Calculated properties

formula & space group & case & functional & remark & result \\
\hline
HfNi5Al4 & P4/mmm & - & HISS+SOC & - & cell volume per atom 12.4 Å³ per atom \\
SrMgPt$_{2}$Al & I$\bar{4}$m2 & - & SevenNet-0 (machine-learned potential) & - & enthalpy of formation -0.91 eV atom⁻¹ \\
Sr2Sc3InO8 & Cm & - & PBEsol & - & average high-frequency dielectric constant 4.606; long-wavelength refractive index n$_{∞}$ averaged over polarisation directions 2.146 \\
Li$_{2}$InGaSe$_{4}$ & I$\bar{4}$ & P = 4.5 GPa & PBEsol & without LO-TO splitting & highest phonon wavenumber at q = 0 (without LO–TO splitting) 450 cm^-1 \\
NbVN2 & P3m1 & - & PBEsol & - & direction-averaged ρλ 15.03 10⁻¹⁶ Ω m²; ρλ figure of merit for basal-plane transport 14.61 10⁻¹⁶ Ω m²; ρλ figure of merit for c-axis transport 15.95 10⁻¹⁶ Ω m²; Poisson's ratio ν$_{H}$ in the Hill approximation 0.422; polycrystalline longitudinal sound velocity 6.976 km s⁻¹; polycrystalline shear wave velocity 2.568 km s⁻¹ \\
TiAu2Sn & P4/mmm & - & PBEsol+DMFT & - & maximum long-time d-shell magnetic moment in the paramagnetic phase 0.341 μB; largest equal-time local magnetic moment of any d shell 1.714 μB; effective mass enhancement 1.271 \\
NaAgO & Cmme & - & HSE06 & - & calculated E$_{g}$ 2.10 eV \\
CrZrWN$_{3}$ & P3m1 & - & r2SCAN & - & lowest optical phonon frequency at Γ (imaginary shown as negative) 115.7 cm^-1 \\